Simulation summary

| Formula | System | Theory | Remark | Result |
|---|---|---|---|---|
| PH* → H* + P* on Al-terminated NiAl(100) | - | rev-vdW-DF2 | not checked against measurements | energy change of the surface reaction, each species adsorbed on its own -0.63 eV |
| amorphous SiO2 with 1.4 free OH per nm² | ligand transfer O* + TaF5 → O-TaF4* + F*, which hands F to a top Si atom (originally bonded to 4 O), surface area of 1.45 nm² per cell | r2SCAN+rVV10 | not checked against measurements; one patch of a glass that a learned potential made; other bonds change too; the site is in a strained three-membered ring; the surface is metastable, as it has a lower form | E(product) − E(separated reactants) -2.27 eV |